First-principles data

## the reaction HCl* → Cl* + H* on Al/Ni-terminated NiAl(110)
rev-vdW-DF2 results
r(Cl···H) of the scissile bond in the transition structure: 1.49 angstrom
ν‡ (magnitude of the imaginary frequency, fixed slab): 413 cm⁻¹
net adsorbate charge at the transition state from Bader analysis: -0.33 e
ZPE correction to the forward barrier: -0.09 eV

## HCl(a) → Cl(a) + H(a) dissociation step on the Si-terminated NbSi2(10-12) facet
rev-vdW-DF2 results
remark: the saddle has no imaginary mode on a rigid slab; the saddle is mainly another motion than the bond's breaking
r(Cl···H) of the scissile bond in the transition structure: 1.36 angstrom
net adsorbate charge at the transition state from Bader analysis: -0.13 e
ZPE correction to the forward barrier: -0.02 eV

## the reaction HCl* → Cl* + H* on Si-terminated tetragonal WSi2(112)
rev-vdW-DF2 results
r(Cl···H) of the scissile bond in the transition structure: 1.46 angstrom
ν‡ (magnitude of the imaginary frequency, fixed slab): 255 cm⁻¹
net adsorbate charge at the transition state from Bader analysis: -0.21 e
ZPE correction to the forward barrier: -0.07 eV

## HCl(a) → Cl(a) + H(a) dissociation step on the Si-terminated TaSi2(10-12) facet
rev-vdW-DF2 results
r(Cl···H) of the scissile bond in the transition structure: 1.39 angstrom
ν‡ (magnitude of the imaginary frequency, fixed slab): 51 cm⁻¹
net adsorbate charge at the transition state from Bader analysis: -0.18 e
ZPE correction to the forward barrier: -0.03 eV